Computed values

| crystal | symmetry | method | shear elastic modulus [GPa] | modulus of elasticity in tension [GPa] |
|---|---|---|---|---|
| GdRh2Zn | P4/mmm, No. 123 | r²SCAN | 54 | 144 |